First-principles data

At the HSE06 on r2SCAN geometries level, an O atom (bonded to 3 Ga; 2.98 Å from the defect) at an O vacancy holding one H (charge -1; as H on metal; the missing O was bonded to 1 In, 1 Ga and 2 Zn; nearest metals Ga at 1.9 Å, In at 2.2 Å, Zn at 2.2 Å, Zn at 2.7 Å and Zn at 3.6 Å) in amorphous InGaZnO4 cooled from the melt at 270 K/ps (remark: such values missed their lab check; a learned potential made the glass; it may ionize in a larger cell; metals trap two of the electrons, and in HSE06 such forms are almost never as stable as charge +1) shows a quadrupole coupling C_Q of ¹⁷O of 5.23 MHz.